{"formula": "Hf4Ge2N3", "sg": "P63/mmc", "xc": "r²SCAN", "mass per unit volume [g/cm³]": 11.73, "energy relative to competing phases [meV per atom]": 141, "cohesive energy [eV/atom]": 6.58, "electronic density of states at the Fermi level N(EF) [per eV per atom]": 0.36}
{"formula": "Pd-Cu-Ga compound Pd5Cu2Ga", "sg": "P4/mmm, no. 123", "xc": "r²SCAN", "mass per unit volume [g/cm³]": 10.85, "energy relative to competing phases [meV per atom]": 41, "cohesive energy [eV/atom]": 4.18, "electronic density of states at the Fermi level N(EF) [per eV per atom]": 0.39}